cubic diamond (C), Ag_{C} defect, charge -1, spin 1, about C3v symmetry, nucleus: C with 4 C at 1.51 to 1.55 Å, 3.98 Å from the atom with the most spin, mean of 3 alike / PBEsol on HSE06 geometries / isotropic ¹³C hyperfine coupling a 11.9 MHz / axial ¹³C hyperfine coupling b (A∥ = a + 2b) 1.41 MHz / net spin on the atom (in its Voronoi cell) 0.022 electrons
4H-SiC [P63mc], B on Si's site next to interstitial F, 4H polytype, charge -1, spin 1/2, on the quasi-cubic site of Si, about C1 symmetry, nucleus: C with 3 Si at 1.80 to 1.83 Å and 1 F at 1.90 Å, with the most spin / HSE06 (remark: this charge is never the stable one) / isotropic ¹³C hyperfine coupling a 70.1 MHz / axial ¹³C hyperfine coupling b (A∥ = a + 2b) 57.9 MHz / net spin on the atom (in its Voronoi cell) 0.602 electrons / net s spin on the atom (in its PAW sphere) 0.021 electrons / net p spin on the atom (in its PAW sphere) 0.318 electrons